compound, space group, method, remark, energy of mixing from AgCd2GaSe4 and NaCd2GaSe4 in the Pmn21 structure [meV/atom]
monoclinic Ga2Cd4AgNaSe8, No. 6, BLYP, doubtful: it includes the strain energy of another functional's geometry, 1.150